formula & symmetry & system & functional & remark & result \\
\hline
monoclinic CuInTeS & No. 9 & - & r2SCAN with spin–orbit coupling & The undoped crystal's own electrons and holes change the coefficient by 10 μV/K or more up to 10¹⁸ per cm³ at 600 K and up to 10¹⁹ at 900 K, and the second set's often at heavier doping and lower temperature too. Those values, of which some even have their sign reversed, hang on the gap, and on giving electrons and holes the same relaxation time. r2SCAN usually makes a gap too narrow. HSE06 gives these bands a gap of 1.00 eV & Seebeck coefficient S (undoped, DOS scattering, 300 K) -719 uV/K; Seebeck coefficient S (undoped, DOS scattering, 600 K) -342 uV/K; Seebeck coefficient S (undoped, DOS scattering, 900 K) -217 uV/K \\
tetragonal RbNaO & No. 129 & evaluated at temperature T = 300 K & r²SCAN & - & median mean free path of heat carriers 2.5 nm; median heat-carrier speed 2.1 km/s; median phonon lifetime (heat-carrying modes) 1.4 ps \\